crystal	symmetry	case	theory	remark	result
the reaction PtF6* → PtF5* + F* on Si-terminated PtSi(011) (axes b < a < c) precovered with 17.7 Pt per nm²	-	1.58 nm² cell	r²SCAN+rVV10//rev-vdW-DF2	the same calculation in rev-vdW-DF2 missed its lab check on clean surfaces' barriers	Ea from the adsorbed reactant 0.91 eV; apparent activation barrier, referenced to the gas-phase reactant -3.53 eV; TS energy shift, covered minus clean surface, gas-referenced 3.65 eV
a-InZnO (In:Zn = 5:1)	-	O atom (neighbours In at 2.12 Å (which has 6 O), In at 2.19 Å (5 O), In at 2.27 Å (6 O)), defect-free, melt-quenched sample 4	r2SCAN	not checked against measurements; a learned potential made the glass	initial-state ΔBE(O 1s) vs. the O mean in the defect-free film -0.65 eV
sinoite (disilicon dinitride oxide)	-	carbon replacing nitrogen, M_tot = 1 μ_B at q = 0, M_tot = 0 μ_B at q = -1	DD-r²SCAN	such values missed their lab check	free-to-bound emission linewidth at 0 K (electron capture in charge state 0) 0.68 eV; full width at half maximum of the emission band at 0 K for hole capture at charge -1 0.69 eV
the reaction ScCp2Cl(g) + 5/2 SiH3N(CH3)2(g) → ScSi(s) + 25/4 C2H4(g) + SiH3Cl(g) + 5/2 HCN(g) + 1/2 SiH4(g)	-	-	ωB97M(2) with measured sublimation enthalpies and rev-vdW-DF2's formation energy of the solid	the same calculation in ωB97M-V missed its lab check	ΔH_rxn(298 K) 7.43 eV
monoclinic hafnium(IV) oxide	P2_1/c, monoclinic	complex formed by carbon replacing oxygen and lanthanum replacing hafnium, charge 0, spin 1/2, on the O site with 4 Hf at a mean 2.20 Å, about C1 symmetry, nucleus: O with 4 Hf at 2.20 to 2.22 Å, 2.7 Å from the atom with the most spin	PBEsol on HSE06 geometries	-	isotropic ¹⁷O hyperfine constant A_iso -4.62 MHz; electron–nuclear dipolar coupling constant T for ¹⁷O (A∥ = A_iso + 2T) -2.44 MHz; ¹⁷O NQCC 0.66 MHz; local spin population from Voronoi analysis 0.015 electrons
the reaction CH3OH* → CH3O* + H* on Rh(111) precovered with 11.9 F per nm²	-	1.01 nm² cell	rev-vdW-DF2	this method missed its lab check on clean surfaces' barriers	Ea from the adsorbed reactant 2.09 eV; reverse activation barrier from the separately adsorbed products 0.69 eV; apparent activation barrier, referenced to the gas-phase reactant 0.65 eV; TS energy shift, covered minus clean surface, gas-referenced 0.49 eV
monoclinic gallium sesquioxide	-	vanadium replacing gallium, ground-state configuration in each charge state	HSE06	the supercell may bias an open shell's anisotropy; not checked against measurements	formation energy relative to the unstrained crystal at -1.5% hydrostatic volume strain, defect charge 0 26 meV; formation energy relative to the unstrained crystal at +1.5% hydrostatic volume strain, defect charge 0 -26 meV; change in defect formation energy at -2% biaxial strain in the (001) plane for charge state 0 47 meV; change in defect formation energy at +2% biaxial strain in the (001) plane for charge state 0 -53 meV; formation energy relative to the unstrained crystal at -1% strain under [100] uniaxial stress, defect charge 0 3 meV; formation energy relative to the unstrained crystal at +1% strain under [100] uniaxial stress, defect charge 0 -2 meV
reaction Al(N(CH3)2)2Cl* → Al(N(CH3)2)Cl* + N(CH3)2* on Al-terminated D023-ZrAl3(110)	-	-	optB88-vdW//rev-vdW-DF2	this method puts whole depositions too far uphill	reaction energy E_rxn, non-interacting separate adsorbates -0.26 eV
Sc(N(CH3)2)3(g) + Cl(g) → Sc(CH3NCH2)(N(CH3)2)2(g) + HCl(g)	-	-	ωB97X-D3(BJ)	-	ΔS_rxn at 298 K and 1 bar 35.7 J/(mol K); change in zero-point energy on reaction -16.2 kJ mol⁻¹
tin interstitial in amorphous SiBCN with 8% hydrogen	-	in charge state 0, mean value across supercells	r²SCAN+rVV10 on r²SCAN geometries	not checked against measurements; the glass is a bond-switching model; the guest binds to a flaw of the glass in some cells; the glass settles at the lowest site, which raises the barrier; a lower path may be missing	migration barrier over 10 Å from the lowest-energy site 1.85 eV
bixbyite diindium trioxide	Ia-3, cubic	complex formed by zinc replacing indium and the oxygen vacancy, ground-state configuration in each charge state	DD-r²SCAN	not checked against measurements	charge-state +1 relaxation volume, Fermi level pinned to the valence band edge -1.8 Å3; relaxation volume in charge state +1 with the Fermi level at the conduction band minimum 3.9 Å3; biaxial strain coefficient of the defect formation energy ((001) plane, tensile positive), lowest value over all orientations, charge state +1, Fermi energy at the valence-band edge 15 meV/%; biaxial strain coefficient of the defect formation energy ((001) plane, tensile positive), highest value over all orientations, charge state +1, Fermi energy at the valence-band edge 27 meV/%; dE_f/dε for uniaxial stress ∥ [110] (ε > 0 in tension, q = +1, EF = E_VBM, min. over orientations) -27 meV/%; max ∂E_form/∂ε for [110] uniaxial stress, tension positive, maximum taken over orientations, charge state q = +1, εF = VBM 42 meV/%
a-InZnO (In:Zn = 1:2)	-	O atom (bonded to 1 In and 3 Zn; 2.99 Å from the defect) at an O vacancy (charge 0; the missing O was bonded to 2 In and 1 Zn; nearest metals In at 1.6 Å, Zn at 1.6 Å, In at 2.1 Å, Zn at 2.9 Å and Zn at 3.2 Å)	r2SCAN	not checked against measurements; a learned potential made the glass; with the core hole its sign may differ	initial-state ΔBE(O 1s) vs. the O mean in the defect-free film 0.24 eV; initial-state O 1s core-level binding energy shift relative to the same atom in the defect-free structure -0.01 eV
TiSi2 (titanium disilicide)	Cmcm, orthorhombic	Co solute, rich limits from the elemental reference phases or the onset of spontaneous vacancy formation, neglecting secondary compound phases	optB86b-vdW on r²SCAN geometries	the same calculation in r2SCAN missed its lab check; this route is in doubt	activation energy for Ti-vacancy-mediated diffusion at equilibrium under Ti-rich conditions, referenced to the most stable site 9.86 eV; Si-rich equilibrium activation enthalpy of diffusion via V_Ti, with its most stable site as the zero of energy 5.79 eV
amorphous phase of In-Ga-Zn-O with 3:2:1 cation stoichiometry	-	In atom (bonded to 4 O; 3.36 Å from the defect) at an O vacancy (charge 0; the missing O was bonded to 2 In, 1 Ga and 1 Zn; nearest metals In at 1.7 Å, Ga at 1.8 Å, Zn at 2.2 Å, In at 2.4 Å and In at 3.4 Å)	LAK on r²SCAN geometries	such values missed their lab check, which had only other elements; a learned potential made the glass; the sign means little, as η is near 1	¹¹⁵In quadrupole coupling C_Q (eQV_zz/h) -233 MHz
AlN (aluminium nitride)	-	iron replacing aluminum, charge q = -1, electron spin 2, symmetry ≈ Cs	HSE06	-	total spin population on the Al atoms 0.08 electrons; total spin population on the Fe atoms 3.62 electrons; total spin population on the N atoms 0.30 electrons
CO loss from cyclo[C(CO)CCHCHCH]* on Pt(111) to give cyclo[CCCHCHCH]* and CO*	-	-	harmonic transition-state theory on r²SCAN+rVV10//rev-vdW-DF2	the same calculation in rev-vdW-DF2 missed its lab check on barriers	log10 of the forward rate coefficient in s⁻¹ at 200 °C 3.6; log10 of the forward rate coefficient in s⁻¹ at 300 °C 5.4; log10 of the forward rate coefficient in s⁻¹ at 400 °C 6.7; log10 of the reverse rate coefficient in s⁻¹ per surface site at 300 °C, for unit coverages of the reacting species 4.6
O vacancy near the interface of amorphous Al2O3 on bixbyite In2O3(001)	-	d = 4.1 Å from interface 2 into a-Al2O3, local coordination 3 × Al	HSE06	one site in one model; one charge is only metastable; a nearby site is lower; a lower state of another sort isn't counted; not converged with the cell's size; a lower structure may be missing; this method missed its lab check	ε(+2/0) − E_VBM, a-Al2O3 4.01 eV; thermodynamic transition level (+2/0), energy below the conduction band minimum of amorphous Al2O3 1.43 eV
W substituted for Cu at the (211) twin boundary of the θ phase CuAl2	-	with 1.36 solute atoms per square nanometre	PBEsol + Landauer transport	the same calculation in r2SCAN missed its lab check on pure metals' clean boundaries; may include another fault beside the boundary; may not be converged	increase in resistance-area product over the clean boundary 0.138 fΩ m²; specific resistance 1.00 fΩ m²; mean electron reflectivity 49.8 %; Landauer conductance per unit area 0.4958 ×10¹⁵ S/m²
the reaction HCOOH* → HCO* + OH* on Ir(211) precovered with 12.8 F per nm²	-	1.09 nm² cell	RPBE//rev-vdW-DF2	the barrier may be too high, as the path starts above the reactants' lowest state; the layer rearranges into a higher form than its reference, and a lower one may exist	Ea from the adsorbed reactant 2.61 eV; apparent activation barrier, referenced to the gas-phase reactant 2.39 eV; TS energy shift, covered minus clean surface, gas-referenced 2.16 eV
bare W(110)	-	surface W atom (bonded to 10 W, and to C of the adsorbate; level with the adsorbate-free surface's top heavy atom; one of 4 alike) beside reacted CF3 (split into CF (on W) and 2 × F (on W)), coverage 0.88 per nm²	RPBE ΔSCF on r²SCAN+rVV10 geometries	its lab check passed, but had no case like this; other products may be lower	W 4f7/2 core-level binding energy relative to EF (calibrated against one experimental peak) 31.17 eV; W 4f7/2 chemical shift referenced to the substrate's own W 4f7/2 line -0.23 eV
4H-carborundum	-	platinum replacing silicon, 4H polytype, charge -2, spin 1, on the hexagonal site of Si, about C3v symmetry, nucleus: C with 3 Si at 1.80 to 1.81 Å and 1 Pt at 2.13 Å, 2.13 Å from the atom with the most spin	PBEsol on HSE06 geometries	the ground state is unsure; a mean over unlike nuclei or directions	isotropic ¹³C hyperfine coupling constant -3.06 MHz; anisotropic ¹³C HFC A_aniso (A∥ = A_iso + 2A_aniso) -0.13 MHz; local spin population from Voronoi analysis 0.053 electrons
NH2- and NH-covered beta-phase Si3N4(10-10) (4.5 and 4.5 per nm², respectively)	-	C atom (bonded to 3 H and In; C-In 2.19 Å) of intact adsorbed InMe3, adsorbed at an areal density of 0.76/nm²	r²SCAN ΔSCF on r²SCAN+rVV10 geometries	its lab check passed, but had no case like this	binding energy Eb of the carbon 1s level with respect to the vacuum level of the surface without adsorbates (calibrated to one measured line) 287.53 eV
CoSi2 (cobalt disilicide)	Fm-3m, cubic	(111) cleavage through a layer of substitutional O on Si sites, fluorite lattice, O sheet at 2.05 per nm² = 1 per 4 2D primitive cells, neutral cell, interplanar spacing at the cut 1.53 Å, Si termination on both cleaved faces	RPBE on rescaled r²SCAN geometries	not checked against measurements; may be of another magnetic state	segregation energy per O atom from the bulk to the relaxed fracture surface (negative for an embrittler) -1.51 eV; relative change in relaxed W_sep vs. the pure crystal -18.3 %; relaxed work of separation W_sep (both surfaces combined) 2.15 J m⁻²
Si(100)-(2×1), with one NH2 and one H on each dimer, and every NH2 on the same side of the row	-	C atom (in C5H2F6O2; bonded to 3 F and C; one of 2 alike) of reacted hexafluoroacetylacetone (enol) (inserted into a surface Si-Si bond), coverage 0.85 per nm²	r²SCAN ΔSCF on r²SCAN+rVV10 geometries	not checked against measurements; other products may be lower	initial-state part of the C 1s shift (relative to C bonded to 3 F and C in gaseous Hhfac, a mean over 2 such atoms) -0.83 eV
Si–C bond scission in Si(OH)3-CH3, a molecular model of low-k organosilicate glass, via acidic hydrolysis with H3O⁺ in water	-	with 4 extra water molecules treated explicitly, 1 mol L⁻¹ etchant, via a dissociative pathway	PBE0-D3(BJ)/SMD//B3LYP-D4	this method missed its lab check; probably too high, as the hydronium must stay beside the bond	free energy of the pre-reaction complex with respect to the isolated reactants at 25 °C 14.5 kJ mol⁻¹; Gibbs energy of the first intermediate relative to the separated reactants (with the bond broken and nothing in its place, 25 °C) 120.6 kJ/mol; ΔG of IM2 relative to isolated reactants at 25 °C (bond broken, vacated site empty) 127.2 kJ mol⁻¹; free energy of the product complex with respect to the isolated reactants at 25 °C -62.8 kJ mol⁻¹
Hf2Si2O5N2 glass	-	reaction Si-N + HBr → Si-Br + H-N of one molecule with one Si-N bond, at one 1.78 Å bond picked for a low transition state, with the attacked Si bonded to 2 O and 2 N, and the leaving N to 1 Si and 3 Hf at angles of 98°, 112° and 136° to the bond, at the transition state	r²SCAN+rVV10	a learned potential made the glass; other bonds change too; the highest of 2 saddles; a higher saddle may lie on the way	Bader charge on the attacked Si atom 3.05 e; Bader charge on the leaving N atom -1.84 e; Bader charge q of the Br from the incoming molecule -0.62 e; Bader effective charge of the H atom that undergoes transfer 0.45 e
clean GaN(10-10)	-	reacted AlCl3 (split into AlCl2 (on Ga and N) and Cl (on Ga)), adsorbed at an areal density of 1.01/nm²	r²SCAN on r²SCAN+rVV10 geometries	other products may be lower	vacuum-level shift upon adsorption (vs. the adsorbate-free surface) 0.64 eV
reaction NiCp(NO)* → Ni(cyclo[CCHCHCHCH])(NO)* + H* on Ni/Si-terminated NiSi(111) precovered with 2.6 N(CH3)2 per nm²	-	cell cross-section 1.16 nm^2	optB88-vdW//rev-vdW-DF2	the same calculation in rev-vdW-DF2 missed its lab check on clean surfaces' barriers; the layer rearranges into a higher form than its reference, and a lower one may exist; a lower path may have been missed	apparent activation barrier, referenced to the gas-phase reactant -0.51 eV
Si0.5Ge0.5(100), with OH on each dimer's Si and H on its Ge, on alternate sides of the row	-	band of the O-H stretch of OH bonded to Si (3 modes per cell) at the reacting site before the step O-H* + MoO2Cl2 → O-MoO2Cl* + HCl, 1.2 nm² cell	r²SCAN+rVV10	one random arrangement of the alloy	mean bond distance of the stretching bonds 0.962 Å; Cartesian IFC between the bonded atoms in the bond direction 49.6 eV/Å²
Ge4SeS3	P-1, triclinic	tin replacing sulfur, ordered-alloy cell, site 2i, Ge coordination number 3, mean interatomic distance to these Ge atoms 2.43 Å	HSE06	this charge state isn't settled	nearest-neighbor Sn-Ge distance (charge state -2) 2.66 Å; off-center displacement of Sn (charge state -2) 0.19 Å
chlorine substituting for oxygen in amorphous InGaZnO4 with a low density of 5.53 g/cm³	-	-	r2SCAN	a learned potential made the glass; not checked against measurements; a lower hop is often missed; one hop doesn't show how mobile it is; the sites that gave a value needn't be typical	spread (standard deviation) across sites of the lowest one-hop diffusion barrier of Cl, charge +1 0.40 eV
interstitial H near the HfO2/InAs(001) interface, the InAs being In-terminated	-	4.7 Å into the amorphous HfO2 from interface 2, the lower cation-terminated (001) face of InAs against HfO2, bonded to 1 O at charge +1, bonded to 2 Hf at charge -1	TASK	one site in one model; one charge is only metastable; the same calculation in HSE06 missed its lab check	ε(+1/0) − E_VBM, InAs 3.01 eV; ε(+1/-1) − E_VBM, InAs 1.03 eV; ε(0/-1) − E_VBM, InAs -0.96 eV